Simulation summary

When BaCu4Ag in Cmmm is calculated with r2SCAN, the ΔHf is 0.00 eV atom⁻¹.
When Ta26C27 in Fm-3m is calculated with r2SCAN, the D_calc is 13.98 g/cm³, the E_hull (compound itself excluded from the hull) is 36 meV/atom, the cohesive energy Ec is 8.42 eV atom⁻¹ and the D(EF) is 0.24 per eV per atom.